Calculations on the (110) surface plane of ordered Sc$_{0.5}$In$_{0.5}$N (space group P4/mmm) (film thickness 11.4 Å) with PBEsol yield an E$_{vac}$ − E$_{VBM}$ of 3.87 eV. Calculations on a free-standing 2D crystal of GST124 (space group R3m) (1L) with rVV10 (remark: doubtful) yield an E$_{vac}$ − E$_{VBM}$ of 4.74 eV.